Computed values

Crystal  Symmetry  Method  Result
C₆H₄Br₂O₂S  Cc, monoclinic  r²SCAN + spin-orbit coupling  spin-orbit-induced spin splitting in the valence band 1 meV; conduction band spin-splitting energy 0.00 meV
FeMg₃₀O₃₂Zn  P4/mmm, tetragonal  r²SCAN+U  distance between the nearest magnesium and oxygen atoms 2.05 Å; distance between the nearest iron and oxygen atoms 2.13 Å; distance between the nearest zinc and oxygen atoms 2.13 Å
AgCIrY₂  P4/mmm, tetragonal  r²SCAN  modulus of rigidity 62.9 GPa; tensile modulus 161 GPa; negative ratio of transverse to axial strain 0.28; theoretical density 8.40 g/cc; bulk modulus (K) 115 GPa; universal anisotropy 1.8
Sr2BiSnO6  P21/c  r²SCAN  C_abs/V of a small sphere in water (400–700 nm) 6.8 μm²/μm³; C_abs/V of a small sphere in water (700–1350 nm) 2.0 μm²/μm³
CrSe₃V  P2₁/m, monoclinic  r²SCAN  effective mass m_n* for electrons 2° away from [101̄] 0.93 m_e; electron effective mass along b 2.2 m_e; effective mass m_n* for electrons 21° away from [101] 7.2 m_e
CuFeLa₂O₆  C2/m, monoclinic  HSE  magnitude of the largest Fe magnetic moment within atomic spheres 3.86 μB; magnitude of the largest Cu magnetic moment within atomic spheres 1.00 μB
AuLi₃S₂  Ibam, orthorhombic  r²SCAN  m_e* (DOS) 0.66 m_e; N_c at room temperature 1.4e+19 cm⁻³; energy distance from the lowest conduction band to the next 0.58 eV; m_h 0.50 m_e; effective hole mass for density of states calculations 0.76 m_e; N_v at room temperature 1.7e+19 cm⁻³
Cu₄HfZn₅  P4/mmm, tetragonal  r²SCAN  5d orbital population per Hf atom (occupied states) 3.6; barycentre of the filled part of the Hf 5d band referenced to the Fermi energy -1.87 eV; 3d orbital population per Cu atom (occupied states) 9.8; barycentre of the filled part of the Cu 3d band referenced to the Fermi energy -3.37 eV; 3d orbital population per Zn atom (occupied states) 10; barycentre of the filled part of the Zn 3d band referenced to the Fermi energy -7.61 eV